Within r2SCAN, Re replacing In (ReIn) in cubic indium phosphide in F-43m, cubic (spin state with total moment 1 μB for defect charge +1 and 0 μB for defect charge 0) (remark: such values missed their lab check) is found to have a Franck–Condon shift d_FC in charge state +1, from the geometry of charge state 0 of 0.09 eV, a Huang–Rhys factor in charge state +1, starting from the geometry of charge state 0 of 4.0, a 1D effective phonon energy ħΩ, charge +1, +1/0 CCD of 17 meV, a Franck–Condon shift d_FC in charge state 0, from the geometry of charge state +1 of 0.09 eV, a Huang–Rhys factor in charge state 0, starting from the geometry of charge state +1 of 4.1 and a 1D effective phonon energy ħΩ, charge 0, +1/0 CCD of 18 meV.
Within DD-r²SCAN, Mn replacing Ga paired with Ge replacing Ga (MnGa–GeGa) in wurtzite gallium nitride (spin state with total moment 3 μB for defect charge +2 and 4 μB for defect charge +1) (remark: the pair isn't bound at some charges; such values missed their lab check) is found to have a Franck–Condon shift d_FC in charge state +2, from the geometry of charge state +1 of 0.58 eV, a Huang–Rhys factor in charge state +2, starting from the geometry of charge state +1 of 11, a 1D effective phonon energy ħΩ, charge +2, +2/+1 CCD of 47 meV, a Franck–Condon shift d_FC in charge state +1, from the geometry of charge state +2 of 0.71 eV, a Huang–Rhys factor in charge state +1, starting from the geometry of charge state +2 of 13 and a 1D effective phonon energy ħΩ, charge +1, +2/+1 CCD of 50 meV.
An interstitial H atom paired with Ta replacing Hf (H_i–Ta_Hf) in m-hafnium oxide (spin state with total moment 0 μB for defect charge +2 and 1 μB for defect charge +1, metastable form of the defect at charge +1) was studied in r2SCAN (remark: one charge is never the lowest (negative U); the pair isn't bound at some charges; such values missed their lab check), where its Franck–Condon shift d_FC in charge state +2, from the geometry of charge state +1 equals 0.88 eV, its Huang–Rhys factor in charge state +2, starting from the geometry of charge state +1 equals 15, its 1D effective phonon energy ħΩ, charge +2, +2/+1 CCD equals 51 meV and its 1D effective phonon energy ħΩ, charge +1, +2/+1 CCD equals 47 meV.
An interstitial O atom paired with S at a substitutional site (O_i–S_Si) in diamond cubic silicon (spin state with total moment 1 μB for defect charge +1 and 0 μB for defect charge 0, metastable form of the defect at charge 0) was studied in HISS (remark: such values missed their lab check), where its Franck–Condon shift d_FC in charge state +1, from the geometry of charge state 0 equals 0.05 eV, its Huang–Rhys factor in charge state +1, starting from the geometry of charge state 0 equals 2.2, its 1D effective phonon energy ħΩ, charge +1, +1/0 CCD equals 23 meV, its Franck–Condon shift d_FC in charge state 0, from the geometry of charge state +1 equals 0.03 eV, its Huang–Rhys factor in charge state 0, starting from the geometry of charge state +1 equals 1.7 and its 1D effective phonon energy ħΩ, charge 0, +1/0 CCD equals 18 meV.
An O vacancy defect paired with Sc replacing Hf (VO–ScHf) in ordered Hf0.5Zr0.5O2 in Pc, monoclinic (on the O sublattice with 2 Hf and 2 Zr neighbours, average bond length 2.19 Å, total magnetization 0 μB for q = -1 and 1 μB for q = -2) was studied in DD-r²SCAN (remark: the pair isn't bound at some charges; such values missed their lab check), where its Franck–Condon shift d_FC in charge state -1, from the geometry of charge state -2 equals 0.85 eV, its Huang–Rhys factor in charge state -1, starting from the geometry of charge state -2 equals 20, its 1D effective phonon energy ħΩ, charge -1, -1/-2 CCD equals 34 meV and its 1D effective phonon energy ħΩ, charge -2, -1/-2 CCD equals 32 meV.
Cr replacing Sn (CrSn) in rutile tin dioxide (spin state with total moment 2 μB for defect charge 0 and 3 μB for defect charge -1) was studied in DD-r²SCAN (remark: such values missed their lab check), where its Franck–Condon shift d_FC in charge state 0, from the geometry of charge state -1 equals 0.88 eV, its Huang–Rhys factor in charge state 0, starting from the geometry of charge state -1 equals 13, its 1D effective phonon energy ħΩ, charge 0, 0/-1 CCD equals 66 meV, its Franck–Condon shift d_FC in charge state -1, from the geometry of charge state 0 equals 0.91 eV, its Huang–Rhys factor in charge state -1, starting from the geometry of charge state 0 equals 13 and its 1D effective phonon energy ħΩ, charge -1, 0/-1 CCD equals 66 meV.
Within DD-r²SCAN, a C vacancy defect paired with a Si-on-C antisite defect (VC–SiC) in 4H-silicon carbide in P6_3mc, hexagonal (C(k) and C(k) sites, total magnetization 1 μ_B (q = -1) and 0 μ_B (q = -2)) (remark: the same atoms are lower as another defect; it has rearranged away from the named sites; such values missed their lab check) is found to have a Franck–Condon shift d_FC in charge state -1, from the geometry of charge state -2 of 0.52 eV and a Franck–Condon shift d_FC in charge state -2, from the geometry of charge state -1 of 0.85 eV.
Ti replacing B (TiB) in c-boron arsenide (spin state with total moment 0 μB for defect charge +1 and 1 μB for defect charge 0, metastable form of the defect at charge +1) was studied in r2SCAN (remark: such values missed their lab check), where its Franck–Condon shift d_FC in charge state +1, from the geometry of charge state 0 equals 0.03 eV, its Huang–Rhys factor in charge state +1, starting from the geometry of charge state 0 equals 1.2, its 1D effective phonon energy ħΩ, charge +1, +1/0 CCD equals 29 meV, its Franck–Condon shift d_FC in charge state 0, from the geometry of charge state +1 equals 0.03 eV, its Huang–Rhys factor in charge state 0, starting from the geometry of charge state +1 equals 1.1 and its 1D effective phonon energy ħΩ, charge 0, +1/0 CCD equals 29 meV.
An O vacancy defect paired with F replacing O (VO–FO) in alpha-quartz silica in P3_221, trigonal (spin state with total moment 0 μB for defect charge +3 and 1 μB for defect charge +2, metastable form of the defect at charge +2) was studied in HISS (remark: one charge is never the lowest (negative U); the pair isn't bound at some charges; an unsure charge correction; such values missed their lab check), where its Franck–Condon shift d_FC in charge state +3, from the geometry of charge state +2 equals 2.39 eV.
Within r2SCAN, an interstitial H atom paired with Si replacing Al (H_i–Si_Al) in corundum (alumina) (spin state with total moment 1 μB for defect charge +1 and 0 μB for defect charge 0, metastable form of the defect at charge 0) (remark: one charge is never the lowest (negative U); such values missed their lab check) is found to have a Franck–Condon shift d_FC in charge state +1, from the geometry of charge state 0 of 2.36 eV, a Huang–Rhys factor in charge state +1, starting from the geometry of charge state 0 of 41, a 1D effective phonon energy ħΩ, charge +1, +1/0 CCD of 53 meV, a Franck–Condon shift d_FC in charge state 0, from the geometry of charge state +1 of 2.34 eV, a Huang–Rhys factor in charge state 0, starting from the geometry of charge state +1 of 40 and a 1D effective phonon energy ħΩ, charge 0, +1/0 CCD of 54 meV.
An In vacancy defect paired with Mg replacing Zn (VIn–MgZn) in IGZO (InGaZnO4) in P2/m, monoclinic (cation-ordered model, 6-fold O-coordinated In site, mean neighbour distance 2.19 Å, spin moment 1 μB at charge -2 and 0 μB at charge -3) was studied in DD-r²SCAN (remark: the same atoms are lower as another defect; the pair isn't bound at some charges; such values missed their lab check), where its Franck–Condon shift d_FC in charge state -2, from the geometry of charge state -3 equals 1.24 eV, its Huang–Rhys factor in charge state -2, starting from the geometry of charge state -3 equals 37, its 1D effective phonon energy ħΩ, charge -2, -2/-3 CCD equals 29 meV, its Franck–Condon shift d_FC in charge state -3, from the geometry of charge state -2 equals 1.34 eV, its Huang–Rhys factor in charge state -3, starting from the geometry of charge state -2 equals 35 and its 1D effective phonon energy ħΩ, charge -3, -2/-3 CCD equals 34 meV.
Within HSE06, C replacing O (CO) in wurtzite zinc oxide in P6_3mc, hexagonal (spin state with total moment 1 μB for defect charge +3 and 0 μB for defect charge +2, metastable form of the defect at charge +3) (remark: one charge is never the lowest (negative U); such values missed their lab check) is found to have a Franck–Condon shift d_FC in charge state +3, from the geometry of charge state +2 of 0.96 eV, a Huang–Rhys factor in charge state +3, starting from the geometry of charge state +2 of 63, a 1D effective phonon energy ħΩ, charge +3, +3/+2 CCD of 13 meV, a Franck–Condon shift d_FC in charge state +2, from the geometry of charge state +3 of 1.01 eV, a Huang–Rhys factor in charge state +2, starting from the geometry of charge state +3 of 53 and a 1D effective phonon energy ħΩ, charge +2, +3/+2 CCD of 16 meV.
Ba replacing Ga (BaGa) in zinc-blende gallium antimonide in F-43m, cubic was studied in HSE06 (remark: an unsure finite-size correction; not converged with the cell's size; a charge may not be stable; unreliable, as a larger cell changes the relaxation energy greatly; not checked against measurements), where its Franck–Condon shift for electron capture at charge 0 equals 0.34 eV and its average phonon energy ⟨ħω⟩ for electron trapping at a defect of charge 0 equals 13 meV.
Interstitial H in h-BN in P63/mmc (net spin 0 μB at charge +1 and 1 μB at charge 0) was studied in r2SCAN (remark: one charge is never the lowest (negative U); such values missed their lab check), where its Franck–Condon shift d_FC in charge state +1, from the geometry of charge state 0 equals 2.79 eV, its Huang–Rhys factor in charge state +1, starting from the geometry of charge state 0 equals 15, its 1D effective phonon energy ħΩ, charge +1, +1/0 CCD equals 188 meV, its Franck–Condon shift d_FC in charge state 0, from the geometry of charge state +1 equals 1.35 eV, its Huang–Rhys factor in charge state 0, starting from the geometry of charge state +1 equals 18 and its 1D effective phonon energy ħΩ, charge 0, +1/0 CCD equals 69 meV.
Within HSE06, Mg on In's site next to a vacancy of In in bixbyite In2O3 in Ia-3 (on the In site with 6 O neighbours at a mean 2.18 Å and the In site with 6 O neighbours at a mean 2.19 Å, net spin 2 μB at charge 0 and 1 μB at charge -1) (remark: such values missed their lab check) is found to have a Franck–Condon shift d_FC in charge state 0, from the geometry of charge state -1 of 1.29 eV.
An interstitial H atom (H_i) in zircon (ZrSiO4) (spin state with total moment 0 μB for defect charge +1 and 1 μB for defect charge 0) was studied in HSE06 (remark: one charge is never the lowest (negative U); from an extrapolated curve; such values missed their lab check), where its Franck–Condon shift d_FC in charge state 0, from the geometry of charge state +1 equals 0.78 eV and its Huang–Rhys factor in charge state 0, starting from the geometry of charge state +1 equals 13.
Within HSE06, Co on Ti's site in rutile TiO2 in P42/mnm (net spin 4 μB at charge -1 and 3 μB at charge -2) (remark: the spin is unsure; depends on the cell's size; such values missed their lab check) is found to have a Franck–Condon shift d_FC in charge state -1, from the geometry of charge state -2 of 0.81 eV, a Huang–Rhys factor in charge state -1, starting from the geometry of charge state -2 of 19, a 1D effective phonon energy ħΩ, charge -1, -1/-2 CCD of 33 meV, a Franck–Condon shift d_FC in charge state -2, from the geometry of charge state -1 of 0.80 eV, a Huang–Rhys factor in charge state -2, starting from the geometry of charge state -1 of 19 and a 1D effective phonon energy ħΩ, charge -2, -1/-2 CCD of 33 meV.
N on O's site in MgO in Fm-3m (net spin 1 μB at charge +2 and 2 μB at charge +1) was studied in r2SCAN (remark: one charge is never the lowest (negative U); a lower electronic state was found; one charge would lose its carrier to a band; from an extrapolated curve; such values missed their lab check), where its Franck–Condon shift d_FC in charge state +2, from the geometry of charge state +1 equals 2.42 eV.
Within r2SCAN, Os on Ti's site in tetragonal SrTiO3 in I4/mcm (net spin 1 μB at charge +3 and 2 μB at charge +2) (remark: depends on the cell's size; may include a distortion of the host itself; such values missed their lab check) is found to have a Franck–Condon shift d_FC in charge state +3, from the geometry of charge state +2 of 0.69 eV, a Huang–Rhys factor in charge state +3, starting from the geometry of charge state +2 of 14, a 1D effective phonon energy ħΩ, charge +3, +3/+2 CCD of 36 meV, a Franck–Condon shift d_FC in charge state +2, from the geometry of charge state +3 of 0.72 eV, a Huang–Rhys factor in charge state +2, starting from the geometry of charge state +3 of 14 and a 1D effective phonon energy ħΩ, charge +2, +3/+2 CCD of 37 meV.
Within HISS, Ir replacing Zr (IrZr) in monoclinic zirconia in P2_1/c, monoclinic (spin state with total moment 4 μB for defect charge +3 and 3 μB for defect charge +2) (remark: the spin is unsure; such values missed their lab check) is found to have a Franck–Condon shift d_FC in charge state +3, from the geometry of charge state +2 of 1.28 eV, a Huang–Rhys factor in charge state +3, starting from the geometry of charge state +2 of 32, a 1D effective phonon energy ħΩ, charge +3, +3/+2 CCD of 35 meV, a Franck–Condon shift d_FC in charge state +2, from the geometry of charge state +3 of 1.36 eV, a Huang–Rhys factor in charge state +2, starting from the geometry of charge state +3 of 32 and a 1D effective phonon energy ħΩ, charge +2, +3/+2 CCD of 38 meV.
Within DD-r²SCAN, Ge on Y's site in cubic Y2O3 in Ia-3 (on the Y site with 6 O neighbours at a mean 2.28 Å, net spin 0 μB at charge -1 and 1 μB at charge -2, in a metastable form at charge -1) (remark: such values missed their lab check) is found to have a Franck–Condon shift d_FC in charge state -1, from the geometry of charge state -2 of 1.52 eV and a Franck–Condon shift d_FC in charge state -2, from the geometry of charge state -1 of 1.68 eV.
Within HSE06, a Ga vacancy defect paired with N replacing O (VGa–NO) in beta-gallium oxide (Ga site: 4-fold O coordination, mean distance 1.84 Å, O site: 3-fold Ga coordination, mean distance 1.91 Å, net moment 1 μB (q = +3) and 0 μB (q = +2), metastable geometry for q = +2) (remark: one charge is never the lowest (negative U); the same atoms are lower as another defect; it has rearranged away from the named sites; such values missed their lab check) is found to have a Franck–Condon shift d_FC in charge state +3, from the geometry of charge state +2 of 1.87 eV, a Huang–Rhys factor in charge state +3, starting from the geometry of charge state +2 of 42, a 1D effective phonon energy ħΩ, charge +3, +3/+2 CCD of 41 meV, a Franck–Condon shift d_FC in charge state +2, from the geometry of charge state +3 of 1.98 eV, a Huang–Rhys factor in charge state +2, starting from the geometry of charge state +3 of 39 and a 1D effective phonon energy ħΩ, charge +2, +3/+2 CCD of 48 meV.
F on O's site in wurtzite BeO in P63mc (net spin 0 μB at charge -1 and 1 μB at charge -2) was studied in DD-r²SCAN (remark: one charge is never the lowest (negative U); such values missed their lab check), where its Franck–Condon shift d_FC in charge state -1, from the geometry of charge state -2 equals 2.04 eV, its Huang–Rhys factor in charge state -1, starting from the geometry of charge state -2 equals 27, its 1D effective phonon energy ħΩ, charge -1, -1/-2 CCD equals 68 meV, its Franck–Condon shift d_FC in charge state -2, from the geometry of charge state -1 equals 1.75 eV, its Huang–Rhys factor in charge state -2, starting from the geometry of charge state -1 equals 25 and its 1D effective phonon energy ħΩ, charge -2, -1/-2 CCD equals 64 meV.
W at a substitutional site (WC) in cubic diamond (carbon) (spin state with total moment 1 μB for defect charge +1 and 2 μB for defect charge 0) was studied in r2SCAN (remark: such values missed their lab check), where its Franck–Condon shift d_FC in charge state +1, from the geometry of charge state 0 equals 0.07 eV, its Huang–Rhys factor in charge state +1, starting from the geometry of charge state 0 equals 0.94, its 1D effective phonon energy ħΩ, charge +1, +1/0 CCD equals 69 meV, its Franck–Condon shift d_FC in charge state 0, from the geometry of charge state +1 equals 0.08 eV, its Huang–Rhys factor in charge state 0, starting from the geometry of charge state +1 equals 1.0 and its 1D effective phonon energy ħΩ, charge 0, +1/0 CCD equals 78 meV.